DFT results

## a-Si3N4 (NH2 areal density = 4.3 nm⁻², NH areal density = 4.3 nm⁻²), etch step (*N)2(*NH)SiF + HCl(g) → (*N)(*NH)SiClF + *NH (HCl breaking the Si-N back bond (to *N)), attack on the 1.78 Å bond of the Si with pre-reaction bonds to F (1.61 Å) and N (1.70, 1.78, 1.82 Å), in a cell of 1.16 nm²
r²SCAN+rVV10 results
remark: its edge-sharing tetrahedra may be unusually reactive; one patch of a glass that a learned potential made; one site of one small amorphous model; the surface is metastable, as it has a lower form
length of the newly formed Si–Cl bond in the product: 2.27 Å
length of the newly formed N–H bond in the product: 1.02 Å

## amorphous SiO2 (4.1 F nm⁻²), etch step (*O)2SiF2 + Cl(g) → (*O)SiClF2 + *O• (Cl• breaking the Si-O back bond, from the Si side), initial Si site coordination: 2 F at 1.56/1.58 Å + 2 O at 1.60/1.61 Å, A_cell = 1.45 nm²
r²SCAN+rVV10 results
remark: one patch of a glass that a learned potential made; one site of one small amorphous model; the surface is metastable, as it has a lower form
length of the newly formed Si-Cl bond in the product: 2.00 Å

## Si(111) with a full layer of F, one on each top Si atom, etch step (*Si)2SiF2 + Cl(g) → (*Si)SiClF2 + *Si• (Cl• breaking the Si-Si back bond; once the site has reacted with 1 F2), 1.15 nm² surface cell
r²SCAN+rVV10 results
remark: an adsorbed atom starts beneath the surface; its electronic state is in doubt
length of the newly formed Si-Cl bond in the product: 2.02 Å